Calculated properties

| compound | symmetry | case | functional | remark | result |
|---|---|---|---|---|---|
| HCl-assisted H2O2 oxidation of the Si–H bond in Si(SiH3)(OH)2-H in water (Si cluster model) | - | 3 further explicit waters, etchant at 1 mol/L, its parts already together, an alternative to the lowest path found, one-step oxidation | LC-ωPBE-D3(BJ)/SMD//B3LYP-D4 | this method missed its lab check | effective activation Gibbs energy at 25 °C (maximum rise above the lowest preceding minimum, reactants included) 143.0 kJ mol⁻¹ |
| Ta3N5 | Cmcm | interstitial Pt | r²SCAN with HSE06 band edges | a lower state may be missing | ZPL for capture of a valence-band hole (initial charge state 0) 1.16 eV; reorganization energy for hole capture by the q = 0 defect 0.56 eV; mean phonon energy ħω for hole capture at q = 0 50 meV; Huang–Rhys factor (lower bound) for hole capture in the 0 charge state 11.1; classical barrier for nonradiative hole capture in charge state 0 0.16 eV; full width at half maximum of the emission band at 300 K for hole capture at charge 0 0.45 eV |
| clean Pt(111) surface | - | Si atom (in C3H9Si; bonded to 3 C, and to Pt of the surface) of the adsorbed product of the step SiHMe3 → SiMe3* + H*, coverage 0.94 per nm² | r²SCAN ΔSCF on r²SCAN+rVV10 geometries | not checked against measurements; the program warned about the relaxation's electronic state; the product may have lower forms | core-level Si 2p3/2 binding-energy shift (relative to Si bonded to H and 3 C in gaseous SiHMe3, after adding the adsorbate-free surface's work function) -1.19 eV; initial-state part of the Si 2p3/2 shift (relative to Si bonded to H and 3 C in gaseous SiHMe3, after adding the adsorbate-free surface's work function) 1.36 eV; final-state (screening) part of the Si 2p3/2 shift (relative to Si bonded to H and 3 C in gaseous SiHMe3, after adding the adsorbate-free surface's work function) -2.55 eV |
| Si dangling bond with one back bond each to Ge, O and Si near the SiO2/Si0.5Ge0.5(001) interface (Si0.5Ge0.5 strained to Si) | - | 0.7 Å into the Si0.5Ge0.5 from interface 2, total charge 0, reaction: Si• + HF → Si-F + H | LC-ωPBE | one path at one site in one model; the released atom ends up bonded, not free; an end point may not be fully relaxed; more than one step, with one saddle converged; the path dips below its end; not checked against measurements | reverse activation energy 1.31 eV |
| non-crystalline Ir35Ti65 | - | melt-quenched | PBEsol | a learned potential made the glass | minimum Ir–Ir nearest-neighbour separation 2.59 Å; Ir–Ti distance of closest approach 2.36 Å; minimum Ti–Ti nearest-neighbour separation 2.51 Å |
| β-gallium oxide | - | vacancy-sulfur pair (V_O–S_O), charge +1, spin 1/2, on the O site with 3 Ga at a mean 1.91 Å and the O site with 3 Ga at a mean 1.91 Å, about C1 symmetry, nucleus: S with 3 Ga at 2.19 to 2.37 Å, part of the defect, 2.78 Å from the atom with the most spin | r²SCAN on HSE06 geometries | this charge is never the stable one; the isotropic part lacks core polarization | isotropic component of the sulfur-33 hyperfine interaction 64.1 MHz; ³³S anisotropic hf interaction constant b (A_parallel = a_iso + 2b) 6.20 MHz |
| amorphous Ga-Zn oxide (Ga:Zn = 1:2) | - | O atom (bonded to 4 Zn; to 1 Ga and 3 Zn without the defect; 2.96 Å from the defect) at interstitial H (charge -1; as H on metal; nearest metals Ga at 1.5 Å, Ga at 2.6 Å, Zn at 2.9 Å, Zn at 3.0 Å and Ga at 3.1 Å) | HSE06 on r²SCAN geometries | such values missed their lab check; a learned potential made the glass; usually not the lowest form at this charge; includes a lasting rearrangement of the glass | ¹⁷O NMR quadrupolar coupling parameter C_Q 6.59 MHz |
| corundum (alumina) | - | platinum substituting for aluminum (Pt_Al), charge 0, spin 1/2, about C1 symmetry, nucleus: Pt with 6 O at 2.00 to 2.19 Å, part of the defect and with the most spin | HSE06 | transition-metal guests' couplings missed their lab check; much of the isotropic part may be the PAW potential's error; the orbital term is left out, and may be large | smallest-magnitude principal ¹⁹⁵Pt HFCC -81.7 MHz; intermediate-magnitude principal value of the ¹⁹⁵Pt hyperfine tensor -876 MHz; ¹⁹⁵Pt hyperfine A-tensor eigenvalue of greatest magnitude -895 MHz; core contribution to the ¹⁹⁵Pt Fermi-contact term (A1c) -1315 MHz |
| wurtzite aluminum nitride | - | nitrogen-germanium pair (N_i–Ge_Al), charge +1, Cs symmetry | PBEsol at r²SCAN's lattice | - | nitrogen–nitrogen bond distance in the defect centre 1.354 Å |
| 4H-SiC | P63mc | Al on Si's site next to F on C's site, 4H polytype, charge +1, spin 1/2, on the hexagonal site of Si and the quasi-cubic site of C, about Cs symmetry, nucleus: Si with 4 C at 1.84 to 1.90 Å, 3.15 Å from the atom with the most spin | r²SCAN on HSE06 geometries | this charge is never the stable one | integrated spin magnetization in the atom's Voronoi volume 0.018 electrons |
| 2H-WSe2 | P63/mmc | N on Se's site, 2H polytype, at the measured lattice, charge 0, C3v symmetry, local vibrational mode: the 2nd highest of 3, 2-fold degenerate | HSE06 | - | harm. freq. 582 cm^-1 |
| F/a-HfO2 at 6.7 F atoms nm⁻² | - | surface Hf atom (bonded to 3 O and 3 F, and to F of the adsorbate; 2.7 Å below the adsorbate-free surface's top heavy atom) beside intact adsorbed HF, coverage 0.84 per nm² | r²SCAN ΔSCF on r²SCAN+rVV10 geometries | its lab check passed, but had no case like this; one small patch, and a learned potential made the glass; the surface is metastable, as it has a lower form; at best metastable, as a reacted form is lower; a bond of the surface opens; less sure for a transition metal in a compound | XPS chemical shift of Hf 4f7/2 from the substrate component 0.82 eV; initial-state term of ΔEB(Hf 4f7/2) relative to the substrate line 0.54 eV; final-state term of ΔEB(Hf 4f7/2) relative to the substrate peak 0.28 eV |
| NiF2(110) | - | ligand transfer F* + AlCl(CH3)2 → Cl* + AlF(CH3)2, which hands Cl to a top Ni atom (originally bonded to 5 F), 1.20 nm² cell | RPBE//r²SCAN+rVV10 | not checked against measurements; the ligand ends on another atom | ΔE (most strongly bound state found → separated products) 1.07 eV |
| bcc W Σ5 (310)[001] symmetrical tilt grain boundary containing Zn | - | substituting for W, 1.26 solute atoms per nm² | r²SCAN + Landauer transport | this method missed its lab check on pure metals' clean boundaries; may not be converged | additional specific resistance due to the solute 0.19 fΩ m²; Sharvin-corrected specific resistance 1.32 fΩ m²; average probability of electron reflection 53.5 %; Landauer conductance per unit cross-sectional area 0.4051 ×10¹⁵ S/m² |
| Ta4N5 | I4/m | titanium interstitial migration | r2SCAN | - | Bader atomic charge of titanium in the transition-state configuration 1.63 e; μ(Ti) at the transition state 0.02 μB; saddle-point relaxation volume 12.6 Å³; d_min(Ti-N) at the TS 2.00 Å |
| antipolar orthorhombic (Pbca) HfO2 with Se on 3.12% of the anion sites | - | stress-free, Hf32O62Se2 cell | r2SCAN | not checked against measurements | shortest pseudocubic lattice parameter 5.055 Å; intermediate pseudo-cubic cell parameter 5.094 Å; length of the longest pseudocubic cell edge 5.274 Å |